1. (101)-oriented alpha-cristobalite SiO2 with 4.9 Q3 Si-OH surface sites per nm², band of the O-H stretch of hydrogen-bonded OH bonded to Si and Ta (one mode per cell) at the reacting site before the step Ta-O-H* + HfCl4 → Ta-O-HfCl3* + HCl (earlier: TaCl5 binds at O-H and loses Cl as HCl, then H2O replaces the grafted group's Cl with OH, releasing HCl (four times)), A_cell = 1.6 nm²: r2SCAN+rVV10 (remark: not checked against measurements) IIR per cell (E ⊥ surface) 120 km/mol